First-principles data

Task: estimate the PBEsol result for an additional O atom in a-VN (begun with parallel moments, in one cell, at the highest saddle of the easiest endless path, with nearby atoms V 1.93, V 1.98, V 2.00 Å away, without zero-point energy) (remark: not checked against measurements; the magnetic state may change with the impurity at a site; the glass itself settled at a site, which makes this unsure; a most stable site has a host atom moved to another place, and a lower one may have been missed; for H in metallic glasses such barriers are mostly above the measured ones; a learned potential made the glass).
Answer: activation energy of diffusion 2.44 eV

Q: What does r²SCAN+rVV10 give for a shorted capacitor of polar (Pca21) Hf0.5Zr0.5O2 (001) between O-ended RuO2(100) electrodes (8 cation planes thick, ordered alloy, rutile RuO2 strained to fit the film, abrupt single-domain model, polarization counted from cubic fluorite, with 1/2 O removed for each outermost cation at its top interface, polarized away from the top interface) (remark: not checked against measurements; sensitive to spin)?
A: The electric displacement field in the film's middle is 50.8 μC/cm².

Q: What does rev-vdW-DF2 give for adsorbed RhCp on the Rh(100) surface (cell cross-section 1.82 nm^2) (remark: not checked against measurements; at best metastable in rev-vdW-DF2; lies above a mixture of thinner and denser layers in rev-vdW-DF2)?
A: The mean formation energy per adsorbate (5.0 per nm², against Rh(s), CH4(g) and H2(g)) is 5.29 eV.

Task: estimate the r²SCAN+rVV10 result for a freestanding (001)-oriented monoclinic HfO$_{2}$ (P21/c) thin film with a thickness of 6 cation layers (2×1 in-plane supercell, bare slab, 1 Ta replacing Hf plus 1 N replacing O in a 53 Å² cell, dopants in the film's middle layers) (remark: not checked against measurements).
Answer: solution energy (taking up monoclinic TaON and giving off monoclinic HfO2) 0.548 eV per Ta and magnitude of the change on doping in the vacuum-level step 0.23 eV

Q: What does HSE06 ΔSCF give for a Zn atom (bonded to 4 O at 1.93 to 2.02 Å; 3.1 Å from the defect's centre; 0.5 Å into the amorphous In3GaZn2O8 from the interface) at an O vacancy with added NH (charge +6; 0.6 Å into the amorphous In3GaZn2O8 from the interface) in a stack of non-crystalline Al$_{2}$O$_{3}$ layer over a non-crystalline In$_{3}$GaZn$_{2}$O$_{8}$ underlayer (remark: atoms' shifts narrowly missed their lab check; one small model of the interface; includes a wider rearrangement of the stack; an unsure alignment; atoms move off their sites; the passivant doesn't stay bonded at the defect)?
A: The core-level Zn 2p binding-energy shift (relative to the same atom without the defect) is 1.58 eV.

Task: estimate the HSE06 ΔSCF result for an In atom (bonded to 5 O at 2.04 to 2.34 Å; 2.9 Å from the defect's centre; 3.6 Å into the amorphous InGa3Zn2O8 from the interface) at C on O's site with added H (charge +7; 2.9 Å into the amorphous InGa3Zn2O8 from the interface) in a stack of non-crystalline HfO$_{2}$ layer over a non-crystalline InGa$_{3}$Zn$_{2}$O$_{8}$ underlayer (remark: atoms' shifts narrowly missed their lab check; one small model of the interface; includes a wider rearrangement of the stack; an unsure alignment; atoms move off their sites).
Answer: core-level In 3d binding-energy shift (relative to the same atom without the defect) 0.86 eV

Task: estimate the rev-vdW-DF2 result for an ordered monolayer of the thiol C12H26S (R-SH → RS* + H*, R = dodecyl, H* on a surface anion) on clean alpha-Al$_{2}$O$_{3}$ (1$\bar{1}$02) (surface density 2.74 molecules per nm², 2 in each cell) (remark: this kind of calculation missed its lab check).
Answer: monolayer thickness (from the uncoated surface's top atom to the molecules', not counting H) 9.7 Å

Task: estimate the r²SCAN molecular dynamics result for the recoil ejection of Mo from the surface of Mo(100) without adsorbates (out-of-plane outward kick to the highest-lying Mo, surface bonds 9 Mo-Mo, 0.79 nm² cell, T 0 K) (remark: not checked against measurements).
Answer: outward kinetic energy left to the Mo once it has escaped (estimated after a recoil of 6.766 eV) 0.20 eV and outward kinetic energy left to the Mo once it has escaped (estimated after a recoil of 9.226 eV) 2.72 eV

Task: estimate the HSE06-D3(BJ)//r²SCAN+rVV10 result for the reaction O-H* + SiH2(NHtBu)2 → O-SiH2(NHtBu)* + tBuNH2 (first ligand exchange) on hydroxylated monoclinic HfO$_{2}$($\bar{1}$11), with 2.3 terminal OH and 2.3 bridging OH per nm² (slab area 1.31 nm² per cell) (remark: r2SCAN+rVV10 missed its lab check on barriers; the saddle may be that of another motion).
Answer: transition-state energy (relative to the separated reactants) -1.22 eV and reverse barrier (from an intermediate) 0.25 eV

Task: estimate the optB88-vdW//rev-vdW-DF2 result for the reaction Co(iPr-dad)2* → Co(CH3CH(CH3)NCHCNCH(CH3)CH3)(iPr-dad)* + H* on Co/Si-terminated CoSi(100) precovered with 2.6 CH3 per nm² (1.56 nm² cell, iPr-dad: 1,4-diisopropyl-1,4-diazabutadiene) (remark: the same calculation in rev-vdW-DF2 missed its lab check on clean surfaces' barriers).
Answer: energy of the transition state less that on the clean surface, both relative to the gas 0.17 eV

Q: What does r²SCAN give for iodine in an interstitial position in Ni$_{3}$Al (space group Pm$\bar{3}$m) (another low site, I takes a site of Al and pushes that atom out, I next to 11 Ni, one Al atom moved from its own site to a site of Ni, host Ni displaced off the lattice sites, 0.32 Å from the nearest ideal Al site) (remark: run without spin, though r2SCAN would give the crystal moments)?
A: The shortest I-Ni distance is 2.28 Å and the distance of I from the nearest vacated Ni site is 2.8 Å.

Task: estimate the r²SCAN on HSE06 geometries result for Al on Sn's site next to F on O's site in rutile SnO2 (space group P42/mnm) (charge +1, spin 1/2, about Cs symmetry, nucleus: O with 1 Al at 2.04 Å and 2 Sn at 2.24 Å, with the most spin).
Answer: quadrupole coupling eQVzz/h of ¹⁷O -9.18 MHz and net spin on the atom (in its Voronoi cell) 0.705 electrons

Task: estimate the r²SCAN with semicore states result for a Ga atom (bonded to 4 O at 1.85 to 1.88 Å) in gallium zinc oxide (amorphous, 1 Ga per 2 Zn) (defect-free quenched configuration #7) (remark: such values missed their lab check; a learned potential made the glass).
Answer: quadrupole coupling C_Q of ⁷¹Ga 12.4 MHz

Task: estimate the r²SCAN result for Al on La's site next to Zr on La's site in hexagonal La2O3 (space group P-3m1) (charge -1, C1 symmetry, further mode above the host's phonon bands: the only one, largest on an O with 1 Zr, 3 La and 2 O as neighbours).
Answer: harmonic wavenumber 594 cm-1

Task: estimate the r²SCAN on HSE06 geometries result for F on O's site next to a vacancy of Mg in MgO (space group Fm-3m) (charge +1, spin 1, about Cs symmetry, nucleus: Mg with 6 O at 2.00 to 2.24 Å, 4.8 Å from the atom with the most spin) (remark: HSE06, which gave the structure, may spread the hole too far).
Answer: quadrupole coupling eQVzz/h of ²⁵Mg 3.14 MHz and net spin on the atom (in its Voronoi cell) 0.004 electrons

Task: estimate the r²SCAN+rVV10 result for the removal of one surface atom as RuOF4(g) on Ru(0001) precovered with 1/4 ML O in hcp hollow sites (2×2) after adsorption of 15.9 F atoms per nm² (1.01 nm^2 surface supercell) (remark: not checked against measurements; a rebuilt layer, which a real surface needn't reach; an upper bound).
Answer: removal energy (at the easiest site found, with any ligands taken from the surface) 2.88 eV